Simulation summary

## ScAcTeO6 [P312, No. 149]
DFT-PBEsol results
electron effective mass: 0.52 m_e

## GaAlAg2Se4 [Pc, No. 7]
DFT (LDA) results
electron effective mass: 0.09 m_e